As measured, GeBiSbTe4 (trigonal, R-3m) has a band gap of 0.2 eV. Calculations on GeBiSbTe₄ (Cm, no. 8) with DFT-LDA yield a theoretical min. direct gap of 0.314 eV.
Calculations on Ag$_2$AuPt (R$\bar{3}$m) (+2.4% uniaxial strain along [0001]) with r2SCAN meta-GGA yield an atomic volume of 16.9 A^3/atom.
With PET-OMat-S (machine-learned potential), we obtain for Co$_4$Ir$_2$TaTi (Pmm2) an arithmetic mean of the Voigt and Reuss shear moduli of 128.8 GPa, a Hill Young's modulus E$_H$ of 324.7 GPa, a ν$_{VRH}$ of 0.261, an aggregate compressional wave velocity V$_P$ of 5.396 km s⁻¹, a v$_t$ (polycrystal) of 3.070 km s⁻¹ and a θ$_D$^el of 433.2 K.
With SevenNet-l3i5 (machine-learned potential), we obtain for AgHgKS$_2$ (C2/m) a bulk modulus of 23 GPa.
With r2SCAN meta-GGA, we obtain for Pt$_2$SSe$_4$TeW (Cm) a N(E) within ~0.2 eV of E$_F$ of 0.359 states/eV per atom.
With TASK, we obtain for BaO$_6$Ru$_2$Sn (P4/mmm) a net magnetic moment μ of 0.46 μB/atom.
With r2SCAN meta-GGA, we obtain for Co$_4$Ni (Immm) (+0.8% biaxial strain in the (100) plane) a cell parameter a of 2.452 Å, a b-axis length of 3.538 Å, a lattice constant c of 12.48 Å, a volumetric mass density of 9.030 g/cm³, a mean nearest-neighbor separation of 2.452 Å and a distance from cobalt to the closest atom in its first coordination shell of 2.452 Å.
With DFT (PBEsol), we obtain for Co$_2$Fe$_4$GeSi (P$\bar{4}$m2) (+4.5% shear strain between [001] and [100]) a net magnetic moment μ of 1.23 μB/atom.
Calculations on GeIr$_2$Ti (Fm$\bar{3}$m) with vdW-DF2 yield a N(E) within ~0.2 eV of E$_F$ of 1.685 states/eV per atom and a Fermi-surface average of v$_F$ of 2.079 10⁵ m/s.
With MACE-MPA-0 (machine-learned potential), we obtain for AlF$_6$Mo (Fm$\bar{3}$m) an atomic volume of 15.0 A^3/atom.
Calculations on Ba2FePtO6 (Fm-3m) with DFT (PBEsol) yield an E$_f$ of -1.77 eV atom⁻¹.
Calculations on γ-Ba$_4$O$_9$Ta$_2$ (P6$_3$/m) (-1.2% uniaxial strain along [1-100]) with SevenNet-l3i5 (machine-learned potential) yield an E(ε) − E(0) of 0.805 meV/atom and a uniaxial stress (+ tensile, − compressive) of -1.151 GPa.
Calculations on Hf$_3$N$_2$Zr$_3$ (R32) with PET-MAD-S 1.6 (machine-learned potential) yield an atomic volume of 17.7 A^3/atom.
With SCAN, we obtain for I$_6$Rb$_2$Se (Fm$\bar{3}$m) an atomic volume of 41.6 A^3/atom.
Calculations on Ti3Ru2Cu (I4/mmm) (I4/mmm order with 56% unlike pairs) with r2SCAN meta-GGA yield a N(E) within ~0.4 eV of E$_F$ of 0.656 states/eV per atom and a total energy with respect to the P4/mmm-ordered phase of 13.30 meV/atom.
With MACE-MPA-0 (machine-learned potential), we obtain for Pt$_3$Sb$_4$Sr$_2$Zr (P$\bar{4}$m2) an atomic volume of 24.6 A^3/atom.
With MN12-SX, we obtain for Ba$_2$O$_5$Sc$_2$ (P4/mmm) a theoretical min. direct gap of 2.539 eV.
With DFT (PBEsol), we obtain for Hg$_4$MgS$_5$ (P3m1) (-2% uniaxial strain along [1-100]) a theoretical energy band gap of 0.00 eV.
With r2SCAN meta-GGA, we obtain for CrNi$_2$O$_6$Ta (R3) a theoretical energy band gap of 2.17 eV.
With r2SCAN meta-GGA, we obtain for Ba2RuCoO6 (Fm-3m) (remark: doubtful) a reflectance at 589 nm of 20.05 %, a RI at 589 nm of 2.137, an extinction coefficient at 589 nm of 0.922, a RI at 193 nm of 1.330 and an extinction coefficient at 193 nm of 0.592.
With DFT-LDA, we obtain for AsCsNaRb (P6$_3$mc) (at 2 GPa) a theoretical min. direct gap of 0.335 eV.
Calculations on K2AgMnBr6 (C2/m) (spins alternating (001) planes) with DFT (PBEsol) yield a net magnetic moment μ of 0.00 μB/atom.
Calculations on Mg2SbP3 (Cmc21) with r2SCAN meta-GGA yield an atomic volume of 24.9 A^3/atom.
Calculations on Ac2HfN2S2 (I4/mmm) with DFT (PBEsol) yield a median energy of optical transitions of 5.406 eV.
With HSE06 hybrid DFT, we obtain for Ag$_3$Co$_6$Rh (P3m1) (on the lattice of Ir3RhCo6) a net magnetic moment μ of 1.32 μB/atom.
Calculations on BaRb$_2$Se$_4$Si (I$\bar{4}$2m) with rSCAN yield a m$_e$* of 0.33 mₑ.
With HSE06 hybrid DFT, we obtain for InLuSr$_2$Te$_4$ (P2/m) an atomic volume of 34.9 A^3/atom.
With LAK, we obtain for C$_8$Nb$_3$Si$_5$ (P3m1) (at 9 GPa) a N(E) within ~0.4 eV of E$_F$ of 0.314 states/eV per atom.
With SevenNet-0 (machine-learned potential), we obtain for Cr$_2$CuO$_6$Sn (R3) an elastic modulus C$_{44}$ of 51.14 GPa, a ν$_{VRH}$ of 0.323, an aggregate compressional wave velocity V$_P$ of 5.900 km s⁻¹, a v$_t$ (polycrystal) of 3.019 km s⁻¹ and a θ$_D$^el of 452.1 K.
Calculations on YSe2 (Immm) with PET-MAD-S 1.6 (machine-learned potential) yield an atomic volume of 25.8 A^3/atom.
Calculations on Co$_2$Mo$_3$Ni$_2$Ta (Fmm2) (on the lattice of TaMo3Rh2Co2) with HSE12s (remark: doubtful: the k-mesh, or the interpolation on it, may be too coarse) yield a N(E) within ~0.2 eV of E$_F$ of 0.529 states/eV per atom.
With r2SCAN meta-GGA, we obtain for Ge$_2$LaPdPt (I$\bar{4}$m2) an atomic volume of 19.6 A^3/atom.